{"formula": "γ-titanium aluminide", "xc": "r²SCAN", "density of states within about 0.2 eV of the Fermi energy [states/eV per atom]": 0.795, "Fermi velocity averaged over the Fermi surface [10⁵ m/s]": 4.097, "ħω_p (directional average) [eV]": 5.008, "bare in-plane plasma frequency ω_p,ab [eV]": 5.199, "bare c-axis plasma frequency ω_p,c [eV]": 4.602, "direction-averaged ρλ [10⁻¹⁶ Ω m²]": 9.104}